vanadium boride (V₃B₂) (P4/mbm), substitutional gold on the vanadium site (Au_V) (12-fold site), sublattice concentration 1/18 | r²SCAN | lattice parameter a: 5.731 Å | cell length c: 3.017 Å | mean dopant-site bond length (CN = 12): 2.559 Å | relative variation of the volume per atom: 1.433 %
Nb₂Mo₂CN₃ (P2/m) | HSE (remark: doubtful: it includes the strain energy of another functional's geometry) | ΔE_f: -0.70 eV atom⁻¹
bismuth indium telluride (BiIn₃Te₆), neutral tellurium on the indium site (Te_In) (6-fold site) in a sheet, 40-site supercell, all Δμ = 0 relative to the elemental phases | LDA (remark: doubtful: it includes the strain energy of another functional's geometry) | formation energy E_f: 1.21 eV
Pt₂Ni₃Pd₃Ge₄Si₄ (I4mm) | r²SCAN | density of states within about 0.4 eV of the Fermi energy: 0.283 states/eV per atom | ΔH_mix relative to PtNi₃Ge₂Si₂ (Pmm2) and PtPd₃Ge₂Si₂ (Pmm2): 19.08 meV/atom
Nb₆FeSn₂ intermetallic (P31m), substitutional germanium on the tin site (Ge_Sn), sublattice concentration 1/6 | HSE | substitution energy: -1.13 eV
TiRuAgAl intermetallic (I-4m2), (100) slab, 5.6 Å slab | GGA-PBEsol | E_surf: 2.00 J/m²
SrCa₂Zn₂Ga₂ intermetallic (R-3m) | PET-OMAD-S (machine-learned potential) | wavenumber of the lowest-lying optical phonon at the Brillouin zone centre (negative if imaginary): 56.82 cm-1
Be3Nb (R-3m), Hf substituting for Nb (16-fold site), 1 in 12 | GGA-PBEsol | substitution energy: 0.43 eV
magnesium cadmium zinc telluride (Mg₂CdZn₂Te₅) (I-4m2), substitutional copper on the magnesium site (Cu_Mg), sublattice concentration 1/10 | r2SCAN+rVV10 | substitution energy: 2.64 eV
ScFe4Ga (F-43m), neutral Sc vacancy, 24-atom cell, from the pure elements | r²SCAN | formation energy E_f: 3.30 eV
Ba2Ag (P-3m1), (10-10) surface, 4.1 Å film | r²SCAN | E_surf: 0.47 J/m²
rhodium cobalt selenide (Rh₂CoSe₆) (C2/m), (100) slab, 9.1 Å slab | MACE-MPA-0 (machine-learned potential) | E_surf: 0.47 J/m²
Sc3Rh4Cu (R-3m) | HSE | density of states within about 0.4 eV of the Fermi energy: 0.301 states/eV per atom
ytterbium zinc arsenide (YbZn₂As₂) (P-3m1) | HSE (remark: doubtful) | calculated minimum direct band gap: 0.852 eV
Sc2HfB6 (P6/mmm), (10-10) surface, 9.4 Å film | r2SCAN+SOC (remark: doubtful: it includes the strain energy of another functional's geometry) | E_surf: 3.14 J/m²
beta-MoGe₂(100) (I4/mmm), 6.6 Å slab | r²SCAN | E_surf: 2.12 J/m²
In₄GaP₂Sb₃ (P1), neutral phosphorus vacancy (V_P) (next to 4 In), 30-site supercell, all Δμ = 0 relative to the elemental phases | AM05 (remark: doubtful: it includes the strain energy of another functional's geometry) | formation energy E_f: 2.18 eV
Ca₂VIr₃ intermetallic (P6₃/mmc), (10-10) slab, 14.2 Å slab | PET-OMAD-S (machine-learned potential) | E_surf: 1.52 J/m²
zirconium titanium chromium nitride (Zr₂Ti₂CrN₅) (I4/mmm) | GGA-PBEsol | transverse elastic wave velocity in the polycrystal: 5.103 km s⁻¹ | elastic-constant Debye temperature T_D: 772.9 K
mercury zinc telluride (HgZnTe₂) (I-42d), (110) slab, 11.1 Å slab | GGA-PBEsol | E_surf: 0.26 J/m²
AgAl₇ intermetallic (R-3m) | MACE-MPA-0 (machine-learned potential) (remark: without LO-TO splitting) | highest phonon wavenumber at q = 0 (without LO–TO splitting): 266 cm-1
L12 NbRu₃, substitutional aluminum on the ruthenium site (Al_Ru), sublattice concentration 1/24 | r2SCAN+D3(BJ) (remark: doubtful) | substitution energy: -1.08 eV
zirconium titanium boride (ZrTiB₄) (P6/mmm), substitutional niobium on the titanium site (Nb_Ti), x_Nb = 25% | r2SCAN+D3(BJ)-ATM | density of states within about 0.4 eV of the Fermi energy: 0.153 states/eV per atom
Ag₁₂Zn₃Ga intermetallic (P4/mmm), neutral silver vacancy (V_Ag) (site 5 of 5), 32-site supercell, all Δμ = 0 relative to the elemental phases | GGA-PBEsol | formation energy E_f: 0.69 eV
Ba2ScPbO6 (Fm-3m), neutral Sc-on-Ba antisite, 30-atom cell | r2SCAN+rVV10 | density of states within about 0.4 eV of the Fermi energy: 0.692 states/eV per atom
Zn₆SSe₅ (Pmm2), substitutional indium on the zinc site (In_Zn) (site 3 of 4), sublattice concentration 1/24 | MS1 (remark: doubtful: it includes the strain energy of another functional's geometry) | substitution energy: 1.64 eV
cadmium palladium telluride (CdPd₁₇Te₁₂) (Amm2) | GGA-PBEsol | density of states within about 0.4 eV of the Fermi energy: 0.505 states/eV per atom
tungsten aluminum oxide (WAlO₄) (C2/m), substitutional vanadium on the aluminum site, sublattice concentration 1/8 | r²SCAN | lattice parameter a: 9.175 Å | unit cell dimension b: 5.719 Å | cell length c: 4.587 Å | mean dopant-site bond length (CN = 6): 1.998 Å | relative variation of the volume per atom: 1.254 %
BaPd₂Ga intermetallic (R-3m) | LDA | density of states within about 0.2 eV of the Fermi energy: 0.478 states/eV per atom | Fermi-surface average of v_F: 5.129 10⁵ m/s
face-centered cubic Pd(111), 17.9 Å slab | GGA-PBEsol | calculated electronic band gap: 0.00 eV [experiment: bulk Pd (Fm-3m): band gap = 0 eV (a metal, no gap)]
In₂Ga₄PAs₅ (P3m1), substitutional lead on the indium site (Pb_In) (next to 1 As and 3 P), sublattice concentration 1/8 | r²SCAN (remark: doubtful: the moment doesn't fit the electron count, so bands are partly filled on this k-mesh) | calculated energy of the lowest unoccupied state relative to the highest occupied state: 0.000 eV
silver zinc indium sulfide (Ag₂ZnIn₂S₅) (Cm), (010) slab, 4.0 Å slab | HSE | E_vac − E_VBM: 6.15 eV